First-principles data

DFT (r2SCAN) run on K3NaOs2O9 (space group P63/mmc) finished: solar absorptance of an opaque sample = 77 %, visible transmittance T_vis at a film thickness of 10 nm = 90 %, mean imaginary part of the interband dielectric function from 800 to 2500 nm = 4.0
DFT (r2SCAN) run on orthorhombic BaGeIn₂Zn (space group Imm2) finished: orbital-resolved DOS at EF for Ba 5d (eV⁻¹ per Ba atom) = 0.20, orbital-resolved DOS at EF for Zn 3d (eV⁻¹ per Zn atom) = 0.006, orbital-resolved DOS at EF for In 5s (eV⁻¹ per In atom) = 0.047, orbital-resolved DOS at EF for In 5p (eV⁻¹ per In atom) = 0.23, orbital-resolved DOS at EF for Ge 4s (eV⁻¹ per Ge atom) = 0.042, orbital-resolved DOS at EF for Ge 4p (eV⁻¹ per Ge atom) = 0.21
DFT (r2SCAN) run on LaRhPtIn2 (space group P4/nmm) finished: plasma energy = 3.88 eV, Fermi-surface rms average of vF = 4.87 ×10⁵ m/s, product of electrical resistivity ρ and carrier mean free path λ = 17.4 ×10⁻¹⁶ Ω m², smallest principal plasma frequency = 3.23 eV, highest plasma frequency ωp in any direction = 4.17 eV, product of resistivity and electron mean free path along the most favourable axis = 14.7 ×10⁻¹⁶ Ω m²
DFT (r2SCAN) run on tetragonal BrClEu₂F₂ (space group P4mm) finished: energy above the convex hull = 6 meV per atom, cohesion energy = 4.84 eV/atom, D_calc = 6.16 g/cm3
r2SCAN+rVV10 run on Sn(BF4)2 (space group C2/m) finished: C44 = 7.6 GPa, C55 = 26.8 GPa, C66 = 6.8 GPa, C15 = -5.5 GPa, C25 = -7.3 GPa, C35 = 0.9 GPa
r2SCAN+rVV10 run on trigonal La₃PSe₂ (space group P3̄m1) finished: volume-normalised absorption cross-section of a small spherical particle in water over 400–700 nm = 12 μm²/μm³, volume-normalised absorption cross-section of a small spherical particle in water over 700–1350 nm = 28 μm²/μm³
DFT (r2SCAN) run on orthorhombic B₁₄MgY (space group Imma) finished: real part of the dielectric function at 633 nm = 5.9, imaginary part of the dielectric function at 633 nm = 3.2
DFT (r2SCAN) run on monoclinic Al₁₀O₁₉Si₂ (space group Pm) finished: per-atom electron population of the occupied Al(3p) states = 0.7, occupied Al 3p band center relative to the valence band maximum = -4.12 eV, per-atom electron population of the occupied Si(3p) states = 0.9, occupied Si 3p band center relative to the valence band maximum = -5.77 eV, per-atom electron population of the occupied O(2p) states = 5.2, occupied O 2p band center relative to the valence band maximum = -3.26 eV
hybrid DFT (HSE06) run on tetragonal AuIn₅Se₈ (space group P4̄2m) finished: calculated VBM–CBM gap = 0.91 eV
DFT (r2SCAN) run on Hf3Au (space group Pm-3n) finished: average partial charge on hafnium by Bader partitioning = 0.78 e, average partial charge on gold by Bader partitioning = -2.34 e
DFT (r2SCAN) run on triclinic Ca₅Cu₂Ir₂O₁₂ (space group P1) finished: electron DOS mass mde = 6.5 m₀, effective DOS Nc (T = 300 K) = 4.1e+20 cm⁻³, gap to the next-higher conduction band in the same spin channel = 0.16 eV, energy offset to the CBM of the other spin channel = 0.02 eV, hole eff. mass = 2.8 m₀, valence band DOS mass = 2.5 m₀
DFT (r2SCAN) run on trigonal Cm₂O₂Se (space group P3̄m1) finished: electron effective mass = 0.75 m₀